A two-dimensional (2D) nanosheet of BiSe2 in C2/m, No. 12 (number of layers: 2) was studied in HSE06+D3, where its computed direct gap Eg,dir equals 1.951 eV.